{"compound": "HgRbCl3", "space_group": "C2/m", "method": "r2SCAN+rVV10 shifted to the HSE06 gap", "RI at 589 nm (33° from the c axis)": 1.73, "refractive index along the b axis at 589 nm": 1.80, "589 nm refractive index along an indicatrix axis inclined at 31° to a": 1.88}
{"compound": "Ba4Te3F2", "space_group": "C2/m", "method": "r2SCAN+rVV10 shifted to the HSE06 gap", "RI at 589 nm (20° from the c axis)": 2.33, "refractive index along the b axis at 589 nm": 2.43, "589 nm refractive index along an indicatrix axis inclined at 52° to a": 2.54}
{"compound": "CrY2SbO7", "space_group": "Imma", "method": "r2SCAN+U shifted to the HSE06 gap", "a-axis refractive index at 589 nm": 2.04, "refractive index along the b axis at 589 nm": 2.00, "c-axis refractive index at 589 nm": 2.01}
{"compound": "tungsten(V) fluoride", "space_group": "C2/c", "method": "r2SCAN+U+rVV10 shifted to the HSE06 gap", "c-axis refractive index at 589 nm": 1.66, "refractive index along the b axis at 589 nm": 1.73, "refractive index along a* (λ = 589 nm)": 1.80}
{"compound": "CdCu2SiSe4", "space_group": "Pmn2_1", "method": "r2SCAN shifted to the HSE06 gap", "a-axis refractive index at 589 nm": 2.86, "refractive index along the b axis at 589 nm": 2.97, "c-axis refractive index at 589 nm": 3.00}
{"compound": "BiSAt", "space_group": "P2_1/m", "method": "r2SCAN shifted to the HSE06 gap+SOC", "589 nm refractive index along an indicatrix axis inclined at 17° to a": 3.47, "refractive index along the b axis at 589 nm": 3.61, "RI at 589 nm (22° from the c axis)": 3.61}
{"compound": "PuOCl2", "space_group": "Immm", "method": "r2SCAN+rVV10 shifted to the HSE06 gap", "a-axis refractive index at 589 nm": 2.42, "refractive index along the b axis at 589 nm": 2.03, "c-axis refractive index at 589 nm": 1.87}
{"compound": "SnY2CaO6", "space_group": "R3", "method": "r2SCAN shifted to the HSE06 gap", "ordinary-ray index of refraction at a wavelength of 589 nm": 1.93, "c-axis refractive index at 589 nm": 1.89}
{"compound": "CsClO2", "space_group": "Cmcm", "method": "r2SCAN shifted to the HSE06 gap", "a-axis refractive index at 589 nm": 1.78, "refractive index along the b axis at 589 nm": 1.61, "c-axis refractive index at 589 nm": 1.53}
{"compound": "DyHIBr", "space_group": "R3m", "method": "r2SCAN+rVV10 shifted to the HSE06 gap", "ordinary-ray index of refraction at a wavelength of 589 nm": 2.33, "c-axis refractive index at 589 nm": 2.26}
{"compound": "Ca2CuF6", "space_group": "Cmce", "method": "r2SCAN shifted to the HSE06 gap", "a-axis refractive index at 589 nm": 1.48, "refractive index along the b axis at 589 nm": 1.46, "c-axis refractive index at 589 nm": 1.46}
{"compound": "FeSmGe2O7", "space_group": "P2_1/c", "method": "r2SCAN+U shifted to the HSE06 gap", "589 nm refractive index along an indicatrix axis inclined at 48° to a": 1.89, "RI at 589 nm (20° from the c axis)": 1.93, "refractive index along the b axis at 589 nm": 2.00}
{"compound": "KRbSiSe2S", "space_group": "C2/m", "method": "r2SCAN+rVV10 shifted to the HSE06 gap", "refractive index along the b axis at 589 nm": 1.93, "RI at 589 nm (60° from the c axis)": 2.06, "589 nm refractive index along an indicatrix axis inclined at 26° to a": 2.12}
{"compound": "KSnP", "space_group": "P63mc", "method": "r2SCAN+rVV10 shifted to the HSE06 gap", "ordinary-ray index of refraction at a wavelength of 589 nm": 3.57, "c-axis refractive index at 589 nm": 3.10}
{"compound": "Mn(SO4)2·2H2O", "space_group": "P-1", "method": "r2SCAN+U+rVV10 shifted to the HSE06 gap", "589 nm refractive index along an indicatrix axis inclined at 45° to a": 1.77, "RI at 589 nm (54° from the c axis)": 2.03, "RI at 589 nm (36° from the c axis)": 2.13}
{"compound": "NaMnS2O8", "space_group": "P-1", "method": "r2SCAN+U shifted to the HSE06 gap", "RI at 589 nm (39° from the c axis)": 1.65, "589 nm refractive index along an indicatrix axis inclined at 30° to a": 1.83, "RI at 589 nm (51° from the c axis)": 1.87}